First-principles data

| crystal | functional | remark | log10(kf/s⁻¹) at 200 °C | log10(kf/s⁻¹) at 300 °C | log10(kf/s⁻¹) at 400 °C | lg(k_rev/s⁻¹) at 300 °C, site-normalised, unit coverages |
|---|---|---|---|---|---|---|
| the reaction CH2NH2* → CH2NH* + H* on Co/Si-terminated CoSi2(110) | harmonic transition-state theory on optB88-vdW//rev-vdW-DF2 | the same calculation in rev-vdW-DF2 missed its lab check on barriers | 6.2 | 7.4 | 8.3 | 5.4 |
| the reaction CCHCHCH(C)O* → CCHCHCHO* + C* on Ru(10-11) | harmonic transition-state theory on r²SCAN+rVV10//rev-vdW-DF2 | the same calculation in rev-vdW-DF2 missed its lab check on barriers | 6.2 | 7.4 | 8.3 | -5.3 |